Computed values

crystal & space group & theory & remark & highest phonon wavenumber at q = 0 (without LO–TO splitting) [cm⁻¹] \\
\hline
Y2Au2Bi & P4/mbm & GGA-PBEsol & without LO-TO splitting & 171 \\